DFT results

rev-vdW-DF2 predicts that adsorbed Rh(C2H4) on Rh(100) has a minimum Rh(ads)-Rh(surf) bond distance of 2.53 Å, a longest Rh-C bond length in the adsorbate of 2.18 Å, a carbon–hydrogen bond length in the adsorbate of 1.09 Å and a d(C–C) in the adsorbate of 1.41 Å.